Q: What does DD-RSH-CAM give for Y on Si's site in 3C-SiC (F-43m) (remark: this method missed its lab check)?
A: The donor level (1+/0) above E<sub>v</sub> is 0.57 eV, the donor level (1+/0) below E<sub>c</sub> is 1.88 eV, the acceptor level (0/1-) above E<sub>v</sub> is 1.11 eV and the acceptor level (0/1-) below E<sub>c</sub> is 1.33 eV.

Task: estimate the DD-RSH-CAM result for interstitial Ti in As2Se3 (C2/m) (remark: a lower state may be missing; the guest may have taken a host atom's site; less sure for a partly filled d or f shell; this method missed its lab check).
Answer: triple donor level (3+/2+) above E<sub>v</sub> 0.70 eV and triple donor level (3+/2+) below E<sub>c</sub> 0.23 eV

Task: estimate the HSE06 hybrid DFT result for a P atom occupying an O lattice site (PO) in quartz (silicon(IV) oxide) (P3<sub>2</sub>21, #154) (N↑ − N↓ equivalent to 2 μB at q = +1 and 1 μB at q = 0) (remark: the spin is unsure).
Answer: donor level (1+/0) above E<sub>v</sub> 2.25 eV and donor level (1+/0) below E<sub>c</sub> 5.58 eV

Task: estimate the rev-vdW-DF2 result for Zr-site vacancy in a freestanding monolayer of the 1T polytype of ZrS<sub>2</sub> (remark: such values missed their lab check).
Answer: transition level (2+/0) above E<sub>v</sub> -0.08 eV, transition level (2+/0) below E<sub>c</sub> 1.21 eV, CTL (+2/0) w.r.t. vacuum -6.67 eV, transition level (0/2-) above E<sub>v</sub> 1.02 eV, transition level (0/2-) below E<sub>c</sub> 0.11 eV and CTL (0/-2) w.r.t. vacuum -5.57 eV

Task: estimate the r2SCAN meta-GGA result for Ca on Al's site in wurtzite AlN (P63mc) (net spin 2 μB at charge +1 and 1 μB at charge 0) (remark: this method missed its lab check).
Answer: donor level (1+/0) above E<sub>v</sub> 0.04 eV and donor level (1+/0) below E<sub>c</sub> 4.87 eV

Q: What does r2SCAN meta-GGA give for an interstitial N atom (N<sub>i</sub>) in c-elemental silicon (spin-polarized, total moment 1 μB at charge state 0 and 0 μB at charge state -1, not the lowest-energy structure but a metastable one at charge state -1) (remark: one charge would lose its carrier to a band; this method missed its lab check)?
A: The acceptor level (0/1-) above E<sub>v</sub> is 0.79 eV and the acceptor level (0/1-) below E<sub>c</sub> is -0.01 eV.

Task: estimate the HSE06 hybrid DFT result for nitrogen substituting for oxygen in amorphous gallium zinc oxide with Ga:Zn = 1:1 (site: O, original bonds: O–Ga 1.80 Å, O–Ga 1.83 Å, O–Zn 1.95 Å) (remark: a learned potential made the glass; not checked against measurements, and a related check on crystals missed; one site in one model).
Answer: transition level (1+/1-) above E<sub>v</sub> 1.88 eV

Task: estimate the rev-vdW-DF2 result for an adatom of H on the Se face on free-standing monolayer WSSe (Janus 2H) (remark: the same atoms are lower as another defect; such values missed their lab check).
Answer: donor level (1+/0) above E<sub>v</sub> 0.62 eV, donor level (1+/0) below E<sub>c</sub> 1.12 eV, CTL (+1/0) w.r.t. vacuum -5.02 eV, acceptor level (0/1-) above E<sub>v</sub> 1.35 eV, acceptor level (0/1-) below E<sub>c</sub> 0.39 eV and CTL (0/-1) w.r.t. vacuum -4.29 eV